Formula & Space group & Case & Theory & Result \\
\hline
B2 O6 Sn1 Ti1 & No. 148 & (11-20) in-plane biaxial strain of +1.6% & MACE-MPA-0 (machine-learned potential) & volume per atom 11.7 A^3/atom \\
Co8 N1 & No. 225 & [001]–[110] shear strain: +4.5% & GGA-PBEsol & electronic density of states near the Fermi level (within about 0.2 eV) 1.117 states/eV per atom; spin polarization near EF -53.95 %; largest single-site spin moment (m_max) 1.915 μ_B; energy relative to the unstrained structure 8.304 meV per atom; shear stress component 5.980 GPa \\
Mg2CdZnO4 & P-4m2 & +3% biaxial strain in the (001) plane & LDA & volume per atom 12.5 A^3/atom \\
ilmenite-type zinc metasilicate & - & - & DD-RSH-CAM & computed Eg^dir 8.010 eV \\